Calculated properties

YPt₂Pb [#194] / optB88-vdW / theoretical band gap: 0.0 eV
NaLiPbGeBr₆ [#146] / GAM / volume: 35 Å³ per atom
TlAlPAs [Pmm2] / DFT-PBEsol / volume: 25 Å³ per atom
4H-germanium carbide / DFT-HSE06 / theoretical band gap: 3.0 eV
Mn₂Ga₂Se₅, freestanding sheet, two layers, parallel, Se over Ga / rVV10 / work function: 4.2 eV
BaSrMg₂Co₂Ga₄ [#123], 1 + 1 superlattice / DFT-r2SCAN / formation energy: -0.2 eV per atom
Au8CuAgIn2 [Pmmm], 1 + 1 superlattice / DFT-r2SCAN / density of states within about 0.4 eV of the Fermi level: 0.294 states/eV per atom
Hf2CuPd [P21/m], 2 + 2 superlattice / DFT-HSE06 / theoretical band gap: 0.0 eV
MnCoN₂ [#115], 2 + 2 superlattice / DFT-r2SCAN / density of states within about 0.4 eV of the Fermi level: 0.687 states/eV per atom
CdHgS₂ [#160] / Stillinger-Weber (force field) / volume: 25 Å³ per atom
CaYSeS [#123], 3 + 3 superlattice / DFT-HSE06 / theoretical band gap: 0.0 eV
Hf₂Zr₂C₂SeS [#187], 1 + 1 superlattice / N12 / volume: 15 Å³ per atom
Ti2GaC [R3m] / SevenNet-0 (machine-learned potential) / formation energy: -0.8 eV per atom
MnPd₂Ge [#63] / DFT-PBEsol / lattice constant a: 3.151 Å / lattice constant b: 10.38 Å / lattice constant c: 7.228 Å / density: 9.564 g/cm³ / mean distance to the nearest neighbour: 2.538 Å / mean distance from Ge to its 11 nearest neighbours: 2.702 Å
MgHf₂C [#166] / optB86b-vdW (remark: doubtful: it includes the strain energy of another functional's geometry) / formation energy: -0.5 eV per atom
Rb2ZrI3Br3 [R3m], 1 + 1 superlattice / r2SCAN0 / theoretical band gap: 3.9 eV
TaTiNbMo3 [P2/m], 1 + 1 superlattice / DFT-r2SCAN / density of states within about 0.4 eV of the Fermi level: 0.941 states/eV per atom
nickel(IV) oxide, freestanding sheet, two layers, parallel, O over a deeper O / TASK / electron affinity: 6.9 eV
Zn₄Ga₂MgAl [#12], 1 + 1 superlattice / r2SCAN-L (remark: doubtful: it includes the strain energy of another functional's geometry) / formation energy: 0.0 eV per atom
Ti₂Ta₂NbWCo₂ [#115], 2 + 2 superlattice / DFT-r2SCAN / density of states within about 0.4 eV of the Fermi level: 0.749 states/eV per atom
BaCaMg₄Sb₄ [#65], 1 + 1 superlattice / SG4 / volume: 28 Å³ per atom
Ti2Nb2MoCo3 [P4/mmm], 4 + 4 superlattice / DFT-PBEsol / net magnetic moment: 0.2 μB per atom
PbCdSTe [#160] / PET-OMAD-S (machine-learned potential) / volume: 32 Å³ per atom
KGdS₂ [#166] / DFT-r2SCAN / mean electron effective mass: 0.53 electron masses